When C14H10ClNO2 in P-1 is calculated with r²SCAN+rVV10, the field gradient Vzz (N) is -8.51 ×10²¹ V/m², the field gradient's asymmetry (N) is 0.08, the quadrupole coupling size (N) is 4.21 MHz, the highest NQR line (N) is 3.24 MHz, the field gradient Vzz (Cl) is 35.8 ×10²¹ V/m² and the field gradient's asymmetry (Cl) is 0.10.